## Si–Si bond rupture in aqueous medium with HF as the etching species (silicon represented by the cluster Si(SiH3)(OH)F–SiH3), extra explicit waters: 3, etchant: 1 M, mechanism: associative
r²SCAN-D4/SMD//B3LYP-D4 results
remark: this method missed its lab check; the change with temperature is unreliable
common logarithm of the transition-state theory (TST) rate per bond per second in 1 molar etchant at 80 °C: 1.1

## the aqueous cleavage of the Si-N bond of Si(NHSiH3)2F-NHSiH3 (a cluster model of silicon nitride) by HF with H3PO4, 3 further explicit waters, etchant at 1 mol/L, its parts already together, associative path
ωB97M-V/C-PCM//B3LYP-D4 results
remark: this method missed its lab check; the change with temperature is unreliable; ωB97M-V's Si-N barriers are far below those from measured etch rates
log10(k_Eyring/s⁻¹) per bond at 80 °C with 1 mol/L pre-associated etchant: 3.9
log10(k_Eyring/s⁻¹) per bond at 160 °C with 1 mol/L pre-associated etchant: 3.8

## breaking of the Mo-O bond in a cluster model of MoO3, MoO2(OH)-OMoO2OH, on reaction with H3PO4 in the aqueous phase, 3 additional explicit H₂O, etchant at 1 mol L⁻¹, path starting with binding of the new group at the metal center
PBE0-D3(BJ)/SMD//B3LYP-D4 results
remark: this method missed its lab check; the change with temperature is unreliable; the metal has fewer neighbors than in many solids, so may react far more easily than its film; the metal may hold too few waters; ωB97M-V's barriers on metals are below measured ones; forms with a further bridge, which can be much lower, were left out
common logarithm of the transition-state theory (TST) rate per bond per second in 1 molar etchant at 80 °C: 8.8
common logarithm of the transition-state theory (TST) rate per bond per second in 1 molar etchant at 160 °C: 8.0

## cleavage of the Ge-H bond in Ge(GeH3)(OH)2-H (Ge cluster model) by aqueous OH⁻, extra explicit waters: 3, etchant: 1 M, mechanism: associative
LC-ωPBE-D3(BJ)/SMD//B3LYP-D4 results
remark: this method missed its lab check; the change with temperature is unreliable; ωB97M-V's barriers for Ge and SiGe are far above those from measured etch rates
common logarithm of the transition-state theory (TST) rate per bond per second in 1 molar etchant at 80 °C: -4.3

## the aqueous cleavage of the Si-O bond of SiF3-OSi(NH2)3 (a cluster model of silicon oxynitride) by water, 3 further explicit waters, in pure water, associative path
ωB97M-V/C-PCM//B3LYP-D4 results
remark: this method missed its lab check; the change with temperature is unreliable; a lower path may exist
base-10 logarithm of the per-bond Eyring rate (s⁻¹) in neat water at 80 °C: 4.5
base-10 logarithm of the per-bond Eyring rate (s⁻¹) in neat water at 160 °C: 5.4

## the aqueous oxidation of the Si-Ge bond of Si(GeH3)(OH)2-GeH3 (a cluster model of SiGe) by peracetic acid with HF, 3 further explicit waters, etchant at 1 mol/L, its parts already together, multistep oxidation
r²SCAN-D4/SMD//B3LYP-D4 results
remark: this method missed its lab check; the change with temperature is unreliable; ωB97M-V's barriers for Ge and SiGe are far above those from measured etch rates
log10(k_Eyring/s⁻¹) per bond at 80 °C with 1 mol/L pre-associated etchant: 2.5

## aqueous cleavage of the Si-O bond of SiH-O at a corner of the cage Si4O6, whose other corners bear H (a cluster model of hydrogen silsesquioxane) by water (helped by H3PO4), extra explicit waters: 3, etchant: 1 M, mechanism: associative
r²SCAN-D4/SMD//B3LYP-D4 results
remark: this method missed its lab check; the change with temperature is unreliable; a lower path may exist
common logarithm of the transition-state theory (TST) rate per bond per second in 1 molar etchant at 80 °C: 3.5
common logarithm of the transition-state theory (TST) rate per bond per second in 1 molar etchant at 160 °C: 3.4

## H3PO4-mediated Si–N bond hydrolysis in Si(NH2)3–NHSi(CH3)3 (SiCN cluster model) in water, extra explicit waters: 3, etchant: 1 M, mechanism: associative
ωB97M-V/C-PCM//B3LYP-D4 results
remark: this method missed its lab check; the change with temperature is unreliable; the vibrations don't confirm a saddle; probably overstates the barrier, as another protonated group would leave first; ωB97M-V's Si-N barriers are far below those from measured etch rates
common logarithm of the transition-state theory (TST) rate per bond per second in 1 molar etchant at 80 °C: -0.2
common logarithm of the transition-state theory (TST) rate per bond per second in 1 molar etchant at 160 °C: 2.3

## Si cluster model Si(SiH3)(OH)2-SiH3 undergoing Si-Si oxidation by aqueous peroxyacetic acid, 1 M etchant, +3 explicit H2O, multi-step oxidation
r²SCAN-D4/SMD//B3LYP-D4 results
remark: this method missed its lab check; the change with temperature is unreliable
common logarithm of the transition-state theory (TST) rate per bond per second in 1 molar etchant at 80 °C: 2.9

## aqueous SiH(GeH3)2-GeH3 + OH⁻ reaction (Si–Ge cleavage, SiGe cluster model), extra explicit waters: 3, etchant: 1 M, mechanism: associative
r²SCAN-D4/SMD//B3LYP-D4 results
remark: this method missed its lab check; the change with temperature is unreliable; ωB97M-V's barriers for Ge and SiGe are far above those from measured etch rates
common logarithm of the transition-state theory (TST) rate per bond per second in 1 molar etchant at 80 °C: 3.1

## aqueous-phase Si–Cl scission of SiCl2(OH)-Cl by HF, extra explicit waters: 3, etchant: 1 M, mechanism: associative
PBE0-D3(BJ)/SMD//B3LYP-D4 results
remark: this method missed its lab check; the change with temperature is unreliable
common logarithm of the transition-state theory (TST) rate per bond per second in 1 molar etchant at 80 °C: 4.2

## HF2⁻ attack in water that cleaves the Ge–O bond of GeF3-OSiH3 (a molecular model of SiGe oxide), extra explicit waters: 3, etchant: 1 M, mechanism: associative
PBE0-D3(BJ)/SMD//B3LYP-D4 results
remark: this method missed its lab check; the change with temperature is unreliable
common logarithm of the transition-state theory (TST) rate per bond per second in 1 molar etchant at 80 °C: 6.3

## aqueous cleavage of the Si-Si bond of Si(OSiH3)(SiH3)(OH)-SiH3 (a cluster model of silicon with oxygen) by F⁻, extra explicit waters: 3, etchant: 1 M, mechanism: associative
PBE0-D3(BJ)/SMD//B3LYP-D4 results
remark: this method missed its lab check; the change with temperature is unreliable
common logarithm of the transition-state theory (TST) rate per bond per second in 1 molar etchant at 80 °C: 3.4

## aqueous cleavage of the Si-O bond of Si(CH3)3-OSiH3 (a cluster model of a low-k organosilicate) by water (helped by NH4⁺), extra explicit H2O: 3, etchant: 1 mol/L, pathway: direct, no adduct
ωB97M-V/C-PCM//B3LYP-D4 results
remark: this method missed its lab check; the change with temperature is unreliable
common logarithm of the transition-state theory (TST) rate per bond per second in 1 molar etchant at 80 °C: -7.2

## aqueous-phase hydrolysis of the Ga-Sb linkage by water in the Ga(OH)2(H2O)-SbH2 cluster representing GaSb, pure-water hydrolysis, 3 explicit water molecules added
r²SCAN-D4/SMD//B3LYP-D4 results
remark: this method missed its lab check; the change with temperature is unreliable; the metal has fewer neighbors than in many solids, so may react far more easily than its film; the metal may hold too few waters; ωB97M-V's barriers on metals are below measured ones
base-10 logarithm of the per-bond Eyring rate (s⁻¹) in neat water at 80 °C: -1.1
base-10 logarithm of the per-bond Eyring rate (s⁻¹) in neat water at 160 °C: 0.4

## aqueous-phase scission of the hafnium–oxygen bond in Hf(OH)3-OHf(OH)3 (a molecular model for HfO2) by the F⁻ ion, 3 additional explicit H₂O, etchant at 1 mol L⁻¹, path starting with binding of the new group at the metal center
ωB97M-V/C-PCM//B3LYP-D4 results
remark: this method missed its lab check; the change with temperature is unreliable; the metal has fewer neighbors than in many solids, so may react far more easily than its film; the metal may hold too few waters; ωB97M-V's barriers on metals are below measured ones; forms with a further bridge, which can be much lower, were left out
common logarithm of the transition-state theory (TST) rate per bond per second in 1 molar etchant at 80 °C: 2.2

## hydrolysis of the Ge-H bond of Ge(SiH3)3-H (SiGe cluster model) in water, microsolvated by 3 additional waters, in pure water, direct adduct-free channel
r²SCAN-D4/SMD//B3LYP-D4 results
remark: this method missed its lab check; the change with temperature is unreliable; ωB97M-V's barriers for Ge and SiGe are far above those from measured etch rates
base-10 logarithm of the per-bond Eyring rate (s⁻¹) in neat water at 80 °C: -15.2
base-10 logarithm of the per-bond Eyring rate (s⁻¹) in neat water at 160 °C: -11.3

## aqueous cleavage of the Si-N bond of SiF3-N(SiH3)2 (a cluster model of silicon nitride) by NH2OH (by its O), extra explicit waters: 3, etchant: 1 M, mechanism: associative
LC-ωPBE-D3(BJ)/SMD//B3LYP-D4 results
remark: this method missed its lab check; the change with temperature is unreliable; ωB97M-V's Si-N barriers are far below those from measured etch rates
common logarithm of the transition-state theory (TST) rate per bond per second in 1 molar etchant at 80 °C: 4.1

## Ga-O bond cleavage by HF in aqueous solution in Ga(OH)2(H2O)-OZn(OH)(H2O)2 (a cluster model for In, Ga, Zn or Sn oxides such as IGZO or ITO), 3 additional explicit H₂O, etchant at 1 mol L⁻¹, path starting with binding of the new group at the metal center
r²SCAN-D4/SMD//B3LYP-D4 results
remark: this method missed its lab check; the change with temperature is unreliable; the metal has fewer neighbors than in many solids, so may react far more easily than its film; the metal may hold too few waters; ωB97M-V's barriers on metals are below measured ones; forms with a further bridge, which can be much lower, were left out
common logarithm of the transition-state theory (TST) rate per bond per second in 1 molar etchant at 80 °C: 8.9

## the aqueous cleavage of the Si-N bond of Si(NH2)(OH)2-N(SiH3)2 (a cluster model of silicon nitride) by water, 3 further explicit waters, in pure water, associative path
PBE0-D3(BJ)/SMD//B3LYP-D4 results
remark: this method missed its lab check; the change with temperature is unreliable; ωB97M-V's Si-N barriers are far below those from measured etch rates
base-10 logarithm of the per-bond Eyring rate (s⁻¹) in neat water at 80 °C: 3.4
base-10 logarithm of the per-bond Eyring rate (s⁻¹) in neat water at 160 °C: 3.3

## aqueous SiH3-GeH3 + HF2⁻ reaction (Si–Ge cleavage, SiGe cluster model), extra explicit waters: 3, etchant: 1 M, mechanism: associative
PBE0-D3(BJ)/SMD//B3LYP-D4 results
remark: this method missed its lab check; the change with temperature is unreliable; ωB97M-V's barriers for Ge and SiGe are far above those from measured etch rates
common logarithm of the transition-state theory (TST) rate per bond per second in 1 molar etchant at 80 °C: -0.7

## aqueous cleavage of the Si-N bond of Si(OH)2-NH in the ring Si(OH)2NH(SiH2NH) (a cluster model of silicon nitride) by HF with H3O⁺, 3 additional explicit water molecules, 1 M preassociated etchant, associative pathway
LC-ωPBE-D3(BJ)/SMD//B3LYP-D4 results
remark: this method missed its lab check; the change with temperature is unreliable; ωB97M-V's Si-N barriers are far below those from measured etch rates
log10(k_Eyring/s⁻¹) per bond at 80 °C with 1 mol/L pre-associated etchant: 10.5

## H3O⁺-mediated hydrolysis of the Si–C bond of the SiC or SiCO model cluster Si(CH2SiH3)2F-CH2SiH3 in water, extra explicit H2O: 3, etchant: 1 mol/L, pathway: direct, no adduct
ωB97M-V/C-PCM//B3LYP-D4 results
remark: this method missed its lab check; the change with temperature is unreliable; probably too high, as the hydronium must stay beside the bond
common logarithm of the transition-state theory (TST) rate per bond per second in 1 molar etchant at 80 °C: -14.6
common logarithm of the transition-state theory (TST) rate per bond per second in 1 molar etchant at 160 °C: -11.2

## the aqueous oxidation of the Ge-Sn bond of Ge(OH)3-SnH3 (a cluster model of GeSn) by HO2⁻, 3 further explicit waters, etchant at 1 mol/L, multistep oxidation
LC-ωPBE-D3(BJ)/SMD//B3LYP-D4 results
remark: this method missed its lab check; the change with temperature is unreliable
common logarithm of the transition-state theory (TST) rate per bond per second in 1 molar etchant at 80 °C: -1.4

## In–As oxidation by Cl2(aq) in InAs modeled as the In(OH)2(H2O)-AsH2 cluster, 1 M etchant, +3 explicit H2O, multi-step oxidation
ωB97M-V/C-PCM//B3LYP-D4 results
remark: this method missed its lab check; the change with temperature is unreliable; the metal has fewer neighbors than in many solids, so may react far more easily than its film; the metal may hold too few waters; ωB97M-V's barriers on metals are below measured ones
common logarithm of the transition-state theory (TST) rate per bond per second in 1 molar etchant at 80 °C: 7.1

## aqueous-phase reaction of OH⁻ with SiH(OH)2-SiH3 (Si cluster model) that breaks the Si-Si bond, extra explicit waters: 3, etchant: 1 M, mechanism: associative
r²SCAN-D4/SMD//B3LYP-D4 results
remark: this method missed its lab check; the change with temperature is unreliable
common logarithm of the transition-state theory (TST) rate per bond per second in 1 molar etchant at 80 °C: 6.5

## aqueous oxidation of the Si-H bond of Si-H on the dimer of a nine-atom cage cut from Si(100) and capped with H (a cluster model of silicon) by HO2⁻, 1 M etchant, +3 explicit H2O, multi-step oxidation
LC-ωPBE-D3(BJ)/SMD//B3LYP-D4 results
remark: this method missed its lab check; the change with temperature is unreliable
common logarithm of the transition-state theory (TST) rate per bond per second in 1 molar etchant at 80 °C: -5.5

## aqueous-phase Ge-O bond-breaking reaction between the HF2⁻ anion and GeH3-OH, extra explicit waters: 3, etchant: 1 M, mechanism: associative
PBE0-D3(BJ)/SMD//B3LYP-D4 results
remark: this method missed its lab check; the change with temperature is unreliable; rough, as its top isn't a saddle
common logarithm of the transition-state theory (TST) rate per bond per second in 1 molar etchant at 80 °C: 3.3

## breaking of the In-N bond in a cluster model of InN, In(OH)2(H2O)-NH2, on reaction with HF in the aqueous phase, 3 additional explicit H₂O, etchant at 1 mol L⁻¹, path starting with binding of the new group at the metal center
ωB97M-V/C-PCM//B3LYP-D4 results
remark: this method missed its lab check; the change with temperature is unreliable; the metal has fewer neighbors than in many solids, so may react far more easily than its film; the metal may hold too few waters; ωB97M-V's barriers on metals are below measured ones
common logarithm of the transition-state theory (TST) rate per bond per second in 1 molar etchant at 80 °C: 5.3

## aqueous-phase reaction of H2F3⁻ with SiH2(SiH3)-SiH3 (Si cluster model) that breaks the Si-Si bond, extra explicit waters: 3, etchant: 1 M, mechanism: associative
LC-ωPBE-D3(BJ)/SMD//B3LYP-D4 results
remark: this method missed its lab check; the change with temperature is unreliable
common logarithm of the transition-state theory (TST) rate per bond per second in 1 molar etchant at 80 °C: -5.7

## H3O⁺-assisted Si–O scission of Si(NH2)3-OSiH3 (SiON cluster model) by HF in water, 3 additional explicit water molecules, 1 M preassociated etchant, associative pathway
ωB97M-V/C-PCM//B3LYP-D4 results
remark: this method missed its lab check; the change with temperature is unreliable; probably overstates the barrier, as another protonated group would leave first
log10(k_Eyring/s⁻¹) per bond at 80 °C with 1 mol/L pre-associated etchant: -2.6

## aqueous cleavage of the Si-O bond of Si(CH3)2-O in the ring Si(CH3)2O(SiH2O)2 (a cluster model of a low-k organosilicate) by acid hydrolysis with H3O⁺, extra explicit H2O: 3, etchant: 1 mol/L, pathway: direct, no adduct
ωB97M-V/C-PCM//B3LYP-D4 results
remark: this method missed its lab check; the change with temperature is unreliable; probably too high, as the hydronium must stay beside the bond
common logarithm of the transition-state theory (TST) rate per bond per second in 1 molar etchant at 80 °C: -3.7
common logarithm of the transition-state theory (TST) rate per bond per second in 1 molar etchant at 160 °C: -2.4